## Li6BP(PO4)2 (Pm)
HSE06 results
theoretical band gap: 1.58 eV

## CuGaSi2As4 (I-4)
r2SCAN results
mean atomic volume: 21.0 A^3/atom